First-principles data

crystal & symmetry & theory & result \\
\hline
Sc5SeS4 & R-3m & anisotropic Eliashberg theory in PBEsol & superconducting temperature by anisotropic Eliashberg theory 5.6 K \\
Ga2SnBi2 & I4/mmm & r2SCAN+rVV10 & plasma frequency along a 7.92 eV; plasma frequency along b 7.92 eV; plasma frequency along c 7.07 eV; highest plasma frequency of any direction 7.92 eV \\
CuCsO$_{2}$ & #63 & AMSET without the carriers' screening of phonons (r2SCAN's bands fitted to HSE06's, with spin-orbit coupling) & share of polar phonons in the pure crystal's scattering of holes at 300 K 99 %; ratio of the best axis's peak power factor with holes at 300 K by AMSET to the worst axis's at that doping 9.5; peak power factor with holes at 300 K by AMSET along the best axis 4.7 μW/(cm K²); conductivity with 10¹⁹ holes per cm³ at 300 K by AMSET 1 S/cm; mobility with 10¹⁹ holes per cm³ at 300 K by AMSET 1 cm²/(V s) \\
Ru$_{3}$ThC & #221 & r2SCAN & calculated band gap 0.00 eV \\
Mg5Te4S & I-4m2 & r2SCAN+rVV10 & density 3.57 g/cm³; energy above competing phases 38 meV/atom; cohesive energy 3.34 eV/atom \\
AlGaN$_{2}$ & #156 & Boltzmann equation in r2SCAN & share of the lattice thermal conductivity that is tunnelling between modes at 300 K by the Boltzmann equation in r2SCAN 0.03 %; ratio of the best direction's lattice thermal conductivity to the worst's at 300 K by the Boltzmann equation in r2SCAN 1.61; lattice thermal conductivity in its worst direction at 300 K by the Boltzmann equation in r2SCAN 132.65 W/(m K); mean width of the phonons, as a share of their frequency, at 300 K by the Boltzmann equation in r2SCAN 0.31 %; mean lattice thermal conductivity in r2SCAN at 300 K 186.3 W/(m K) \\
BiHgNa$_{3}$ (101) & #11 & r2SCAN+rVV10 & work function 2.39 eV \\
Zn$_{2}$GeS$_{4}$ & #82 & HSEsol & calculated least direct gap 3.11 eV; calculated band gap with spin-orbit coupling 3.08 eV; density 3.90 g/cm³; energy above competing phases 19 meV/atom \\